HISS predicts that neutral O at an interstitial site in C2InNb4Ni [P-6m2] (cell size N_atoms = 32) has an electronic density of states near the Fermi level (within about 0.4 eV) of 0.345 states/eV per atom.

LDA predicts that the (10-10) surface of Sc2AsS [R-3m] (10.8 Å film) has an electronic density of states near the Fermi level (within about 0.2 eV) of 0.566 states/eV per atom.

r²SCAN gives O6Ta2W [C2/m] a lattice constant a of 4.896 Å, a b-axis lattice constant of 8.898 Å, a lattice parameter c of 4.642 Å, a density of 10.55 g/cc, an average nearest-neighbor distance of 1.984 Å and a W–neighbour distance averaged over the 6 closest atoms of 1.966 Å.

r²SCAN gives a (001) slab of Tm (~8 Å thick, outermost Tm replaced by Zr) a largest atomic spin magnetic moment of 1.784 μB.

vdW-DF-cx predicts that the (10-10) surface of Mg3La3Ir2Au [P-62m] (6.5 Å film) has an electronic density of states near the Fermi level (within about 0.2 eV) of 0.667 states/eV per atom.

SevenNet-l3i5 (machine-learned potential) predicts that a (001) slab of SeSr3Te2 [Immm] (d_slab = 13.8 Å) has a surface energy γ of 0.49 J/m2.

GGA-PBEsol predicts that TiNi2Al [Fm-3m] has an electronic density of states near the Fermi level (within about 0.4 eV) of 0.770 states/eV per atom.

HSE06+D3(BJ) gives a sheet of HfTiSe4 [C2/m] (1 layer) an E_vac − E_VBM of 5.77 eV.

rev-vdW-DF2 gives Ag2AlY4Zn [R-3m] (remark: doubtful: it includes the strain energy of another functional's geometry) a ΔHf of -0.38 eV per atom.

mBEEF gives Pt4Ru5 [I4/mmm] an electronic density of states near the Fermi level (within about 0.2 eV) of 0.817 states/eV per atom.

r²SCAN gives a (010) slab of CaN3Ti2 [Immm] (d_slab = 10.3 Å) an average nearest-neighbor distance of 2.053 Å, a slab thickness d between the centres of the outermost atoms of 8.422 Å and a separation of the closest pair of atoms of 1.891 Å.

GGA-PBEsol predicts that a sheet of MnPt2Se6 has an E_vac − E_VBM of 5.42 eV.

GGA-PBEsol predicts that a (11-20) slab of CoIr3 [P-6m2] (d_slab = 5.4 Å) has a computed Eg of 0.00 eV.

r²SCAN predicts that a nanosheet of Bi2S3Sb2Te3 has an electron affinity χ of 4.88 eV.

r2SCAN+rVV10 predicts that a (100) slab of CrCuO3SSr2 [P4/nmm] (d_slab = 9.7 Å) has a computed Eg of 1.16 eV.

DSH predicts that Cd2MgO4Sn [Amm2] (remark: doubtful: a label or description may not fit the structure that was computed) has a computed largest Eg near the Fermi energy of 1.542 eV.

HSE12s gives a (001) slab of KNO2 [P21/c] (d_slab = 16.8 Å) a computed Eg of 4.87 eV.

HSE gives a neutral Ca-on-Mg antisite in Ca4Mg3 [R-3] (28-atom cell) an electronic density of states near the Fermi level (within about 0.4 eV) of 0.740 states/eV per atom.

GGA-PBEsol predicts that a (010) slab of La6PS5 [C2/m] (d_slab = 18.6 Å) has an electronic density of states near the Fermi level (within about 0.2 eV) of 0.465 states/eV per atom.

r²SCAN predicts that vanadium replacing Nb in BNb4Si [P4/mcc] (sublattice concentration 1/16) has a lattice constant a of 5.971 Å, a lattice parameter c of 4.983 Å and an atomic volume change ΔΩ/Ω0 of -1.270 %.

PET-OMat-S (machine-learned potential) predicts that TaSiC2 [Cm] has a volume per atom of 11.9 Å^3/atom.

r²SCAN gives Si replacing Sb in GaRhSb [F-43m] (sublattice concentration 1/8) an electronic density of states near the Fermi level (within about 0.4 eV) of 0.398 states/eV per atom.

r²SCAN gives Ir replacing Hg in cinnabar (HgS) [P3221] (sublattice concentration 1/12) a cell spin magnetic moment of 1 μB and a largest atomic spin magnetic moment of 0.464 μB.

r2SCAN+SOC gives a neutral Zr vacancy in Be17Zr2 [R-3m] (cell size N_atoms = 38) an electronic density of states near the Fermi level (within about 0.4 eV) of 0.170 states/eV per atom.